{"formula": "Ru5Ti4Ge", "sg": "P4/mmm", "xc": "DFT-PBEsol", "lowest zone-center optical phonon frequency (negative if imaginary) [1/cm]": 65.40}
{"formula": "HfZrGa2", "sg": "I41md", "case": "(110) surface, 6.8 Å film", "xc": "HISS", "density of states N(E) averaged over approximately EF ± 0.2 eV [states/eV per atom]": 0.588}
{"formula": "Rh2CaBa3O9", "sg": "P-3m1", "case": "Ni_{Rh} defect, 1-in-4 replacement", "xc": "DFT-HSE06", "remark": "doubtful: the cell isn't fully relaxed", "substitutional energy [eV]": 0.67}
{"formula": "TaCl3Br", "sg": "Immm", "case": "Se_{Br} defect, 1-in-8 replacement", "xc": "r2SCAN+D3(BJ)", "total magnetic moment per cell [Bohr magnetons]": 1, "largest atomic spin magnetic moment [Bohr magnetons]": 0.291}